Simulation summary

Calculations on monoclinic ZrTiS₄ (space group P2₁/m, monoclinic) with hybrid DFT (HSE06) yield a calculated minimum direct band gap of 1.318 eV.
With PBE+D3(BJ), we obtain for a 2D sheet of ZnSiCS a mean density of states in a window of roughly ±0.4 eV centred on E_F of 0.211 states/eV per atom.
Calculations on the (110) face of tetragonal HfTi₂N₃ (space group I4/mmm, tetragonal) (8.7 Å slab) with DFT (PBE) yield an average distance from each atom to its closest neighbor of 2.079 Å, a slab thickness between the outermost nuclei of 6.724 Å and a shortest interatomic distance of 2.018 Å.
Calculations on the (100) face of tetragonal LaPd₂Sb₂ (space group P4/nmm, tetragonal) (4.7 Å slab) with DFT (PBE) yield a surface energy γ of 0.63 J/m2.
With DFT (PBEsol), we obtain for mercury at the aluminum position (Hg_Al) (site 1 of 2) in trigonal InGaAlP₃ (space group P3m1, trigonal) (sublattice concentration 1/6) a unit-cell parameter a of 3.963 Å, a lattice parameter c of 19.49 Å, an avg. dopant–NN distance (4 neighbors) of 2.516 Å and a per-atom volume change ΔV/V_0 of 0.858 %.
Calculations on monoclinic Te₁₁Se (space group C2, monoclinic) with DFT (PBEsol) yield a formation energy per atom of 0.00 eV/atom.
Calculations on hexagonal TaNb₄N₅ (space group P6̄m2, hexagonal) with DFT (PBE) yield a mean density of states in a window of roughly ±0.4 eV centred on E_F of 0.113 states/eV per atom.
With MACE-MPA-0 (machine-learned potential), we obtain for trigonal MnTiSb₂ (space group P3̄m1, trigonal) (remark: without LO-TO splitting) a maximum zone-center phonon frequency (no LO-TO splitting) of 195 cm⁻¹.
With DFT (PBEsol), we obtain for a neutral indium vacancy (V_In) in monoclinic In₂GeSiO₇ (space group Cm, monoclinic) (pure-element reservoirs, 33-atom supercell) an energy of formation of 9.57 eV.
Calculations on the (112̄0) face of rhombohedral CoAl₃ (space group R3̄m, rhombohedral) (7.0 Å slab) with DFT (r2SCAN) (remark: doubtful) yield a work function Φ of 4.21 eV.
With DFT (PBEsol), we obtain for orthorhombic Fe₃Co₂ (space group Fmmm, orthorhombic) (remark: doubtful) a formation energy per atom of 0.17 eV/atom.
With DFT (PBE), we obtain for Ge substituting for Al in OsAl2 (space group I4/mmm) (under -1.6% of biaxial strain in the (001) plane, 1 in 32) a unit-cell parameter a of 3.133 Å, a lattice parameter c of 8.436 Å, an avg. dopant–NN distance (14 neighbors) of 2.810 Å and a per-atom volume change ΔV/V_0 of -0.058 %.
With r2SCAN+rVV10, we obtain for monoclinic W₂MoS₄Se₂ (space group Cm, monoclinic) a calculated electronic band gap of 0.89 eV.
With DFT (PBE), we obtain for a neutral N vacancy (site 5 of 6) in GaAl2N3 (space group Cm) (36-atom cell, from the pure elements) an energy of formation of 4.08 eV.
With DFT (PBEsol), we obtain for the (101̄0) face of alpha-Li₃N (9.4 Å slab) an ionization potential (IP) of 2.86 eV.
Calculations on rhombohedral SiGe (space group R3̄m, rhombohedral) with DFT-LDA yield a calculated widest band gap in the vicinity of the Fermi level of 0.312 eV and a calculated E_gap (HOMO-LUMO) of 0.312 eV. Experimentally, Si0.5Ge0.5 (alloy, amorphous) has an optical gap of 1.45 eV (film, hydrogenated a-Si,Ge:H, about 50 at.% Ge, glow discharge, Tauc plot).